First-principles data

1. Cd2HgSe3 (space group P3m1, No. 156), on the lattice of Cd2HgS3: DFT (r2SCAN) nearest-neighbor distance averaged over all atoms 2.552 angstrom, average nearest-neighbor distance at the 4-coordinate Se site 2.555 angstrom
2. Al3Ga3P2As4 (space group P3m1): PET-MAD-S 1.6 (machine-learned potential) Voigt–Reuss–Hill shear modulus 42.99 GPa, polycrystalline Young's modulus (Hill) 107.4 GPa, stiffness matrix element C11 133.8 GPa, stiffness matrix element C12 47.54 GPa, stiffness matrix element C13 30.31 GPa, stiffness matrix element C33 157.5 GPa
3. C2H9N4O4As (space group Cc, No. 9): rVV10 (remark: doubtful) direction-averaged hole mass mh (harmonic mean) 4.291 m_e
4. Cr4HfTi (space group Pmma, No. 51), -4.5% uniaxial strain along [100]: hybrid DFT (HSE06) calculated electronic band gap 0.0 eV
5. Hf11Ru (space group Immm, No. 71), on the lattice of Nb11Ru: SOGGA DOS within ~0.4 eV of EF 1.077 states/eV per atom
6. YAlCl6 (space group C2): v2-sregTM (remark: doubtful) electron effective mass m* 1.37 m_e
7. NScTi (space group P-6m2, No. 187), at 10 GPa: DFT-LDA calculated electronic band gap 0.0 eV
8. Mg4O7Zn3 (space group R-3m, No. 166), R-3m order with 29% unlike pairs: rigid-ion Morse (force field) average volume per atom 9 Å³ per atom
9. AlRh2Ta (space group P4/mmm, No. 123), -3% uniaxial strain along [110]: DFT (r2SCAN) average volume per atom 14 Å³ per atom
10. As2Ta3 (space group P4/m, No. 83): SevenNet-l3i5 (machine-learned potential) formation energy per atom -0.4 eV per atom
11. GePdTi (space group Pnma, No. 62): SCAN DOS within ~0.4 eV of EF 0.412 states/eV per atom
12. As4N3O6Rb (space group P6/mmm, No. 191), on the lattice of KAs4N3O6: r2SCAN+D3(BJ) calculated electronic band gap 3.4 eV
13. BrINa2, sheet: MS2 (remark: doubtful) CBM depth below vacuum 1.7 eV
14. MnAu5Al (space group P4/mmm): TM DOS within ~0.4 eV of EF 0.363 states/eV per atom, largest atomic spin magnetic moment 4.142 μB
15. Bi2Cu3K2Rb (space group R-3m, No. 166): PET-MAD-S 1.6 (machine-learned potential) Voigt–Reuss–Hill shear modulus 11.14 GPa, polycrystalline Young's modulus (Hill) 28.31 GPa, stiffness matrix element C11 33.76 GPa, stiffness matrix element C12 13.17 GPa, stiffness matrix element C13 13.87 GPa, stiffness matrix element C33 36.44 GPa
16. Sr3LaTa2Fe2O12 (space group P1), spins ferromagnetic: hybrid DFT (HSE06) DOS within ~0.4 eV of EF 0.112 states/eV per atom, spin polarisation of the electronic states near the Fermi level -100 %, largest atomic spin magnetic moment 3.978 μB